Formula	Space group	Case	Method	Remark	Result
yavapaiite-type BaGeP2O8	C2/m, no. 12	-	r2SCAN meta-GGA	-	calculated bandgap energy 5.34 eV
CuAlGaS3Br	Cm, no. 8	applied [001]–[010] shear of +4.5%	HISS	-	calculated smallest valence-to-conduction band gap at the same k-point 3.036 eV
AlNb2GaSb2	P-4m2, no. 115	-	DFT-LDA	-	near-Fermi-level density of states (DOS, window half-width ≈ 0.2 eV) 0.490 states/eV per atom
WTiMo2Te8	Pmm2	-	r2SCAN+rVV10	-	wavenumber of the lowest-lying optical phonon at the Brillouin zone centre (negative if imaginary) -56.50 1/cm
YZrCu2Sn2	P-6m2	-	optB88-vdW	-	near-Fermi-level density of states (DOS, window half-width ≈ 0.2 eV) 0.387 states/eV per atom
Zr3TiS8	R-3m, no. 166	at 4 gigapascals	rVV10	without LO-TO splitting	highest optical phonon frequency at Γ 341 1/cm
MoS3	P6_3, no. 173	-	HSE06 hybrid DFT	-	calculated smallest valence-to-conduction band gap at the same k-point 1.203 eV
GaGeP	P3m1, no. 156	-	DFT (PBEsol)	-	elastic tensor component C13 34.22 GPa; elastic tensor component C33 167.4 GPa; elastic tensor component C44 45.72 GPa; Poisson's ratio νH in the Hill approximation 0.228; empirical-model Hv 7.776 GPa; longitudinal wave speed cL in a polycrystal 5.663 km s⁻¹
Zr4ZnSnC2	P-6m2, no. 187	-	r2SCAN meta-GGA	-	calculated bandgap energy 0.00 eV
GaVO4	Cmcm, no. 63	-	r2SCAN+D3(BJ)	-	ΔEf -2.34 eV atom⁻¹
CaV2Ga4	I4/mmm	-	HSE06 hybrid DFT	without LO-TO splitting	highest optical phonon frequency at Γ 290 1/cm
In2Ga3AsBi4	R3m, no. 160	-	DFT (PBEsol)	-	wavenumber of the lowest-lying optical phonon at the Brillouin zone centre (negative if imaginary) 20.34 1/cm